First-principles data

Task: estimate the r²SCAN result for NaLa$_{2}$SbO$_{6}$ (No. 14).
Answer: total magnetic moment per atom 0.00 Bohr magnetons per atom